At the DFT (r2SCAN) level, the 193Ir Mössbauer spectrum of Sc2HfIr2 (P-3m1) shows an isomer shift against Ir metal (Ir) of 2.22 mm/s. According to DFT (r2SCAN), the 193Ir Mössbauer spectrum of MgIrZnSi (P-3m1) has an isomer shift against Ir metal (Ir) of 0.70 mm/s.